formula & system & method & remark & result \\
\hline
H3O⁺-mediated hydrolysis of the Si–O bond of Si(OCH2CH3)3-OCH2CH3 in water & 3 further explicit waters, etchant at 1 mol/L, associative path & ωB97M-V/SMD//B3LYP-D4 & this method missed its lab check; probably too high, as the hydronium must stay beside the bond & electronic energy of the pre-reaction complex with respect to the separated reactants -58.3 kJ mol⁻¹; electronic energy of the first saddle point (Si–O bond making with H transfer) relative to the separated-reactant asymptote 5.0 kJ mol⁻¹; E_el(adduct intermediate) − E_el(separated reactants) -13.4 kJ mol⁻¹; electronic energy of TS2 (Si-O bond cleavage and H transfer) relative to the separated reactants 2.0 kJ mol⁻¹; ΔE_el(separated reactants → product complex) -54.1 kJ mol⁻¹ \\
reaction of Si(OSiH3)F2–OSiH3 (model compound for SiO2) with H3PO4 and the H3O⁺ ion that cleaves the Si–O linkage in water & 3 further explicit waters, etchant at 1 mol/L, its parts already together, associative path & ωB97M-V/SMD//B3LYP-D4 & this method missed its lab check & electronic energy of the pre-reaction complex with respect to the separated reactants -38.7 kJ mol⁻¹; ΔE‡_el (separated reactants → TS1, Si-O bond formation) -20.1 kJ mol⁻¹; E_el(INT1, adduct) − E_el(separated reactants) -24.8 kJ mol⁻¹; second-step (H transfer) transition-state electronic energy relative to the reactants at infinite separation -7.9 kJ mol⁻¹; electronic energy of the adduct intermediate IM2 with respect to the separated reactants -15.8 kJ mol⁻¹; electronic energy of INT3 (adduct) relative to the separated reactants -13.2 kJ mol⁻¹ \\
Si–O bond-breaking reaction in the etching of SiO2 by aqueous HF2⁻ with NH4⁺, modeled by the SiF3-OSiH3 cluster & 3 further explicit waters, etchant at 1 mol/L, its parts already together, associative path & ωB97M-V/SMD//B3LYP-D4 & this method missed its lab check & electronic energy of the pre-reaction complex with respect to the separated reactants -34.7 kJ mol⁻¹; electronic energy of the first saddle point (Si–F bond making with H transfer) relative to the separated-reactant asymptote -37.1 kJ mol⁻¹; E_el(INT1, adduct) − E_el(separated reactants) -84.6 kJ mol⁻¹; electronic energy of the second transition state relative to the separated reactants (Si-F forms and 3 H transfers) -63.8 kJ/mol; electronic energy of the adduct intermediate IM2 with respect to the separated reactants -115.2 kJ mol⁻¹; ΔE_el of the Si–O bond-breaking transition state TS3 vs. separated reactants -85.5 kJ mol⁻¹ \\
cleavage of the Ga-O bond in Ga(OH)2(H2O)-OSi(OH)3 (a model cluster for Ga silicate) by aqueous HCl & 3 further explicit waters, etchant at 1 mol/L, its parts already together, a path on which the metal first binds the new group & ωB97M-V/SMD//B3LYP-D4 & this method missed its lab check; includes the metal's uptake of water; the metal may hold too few waters; forms with a further bridge, which can be much lower, were left out & electronic energy of the pre-reaction complex with respect to the separated reactants -98.6 kJ mol⁻¹; ΔE‡_el (separated reactants → TS1, Ga-Cl bond formation) -89.1 kJ mol⁻¹; electronic energy ΔE of intermediate 1 (bond unbroken, new ligand other than H₂O on the metal centre) with respect to the free reactants -120.7 kJ mol⁻¹; second-step (H transfer) transition-state electronic energy relative to the reactants at infinite separation -84.3 kJ mol⁻¹; electronic energy change from separated reactants to the second intermediate, in which the metal has gained a ligand other than water and the bond is still intact -89.9 kJ mol⁻¹; ΔE_el of the Ga–O bond-breaking transition state TS3 vs. separated reactants -80.2 kJ mol⁻¹ \\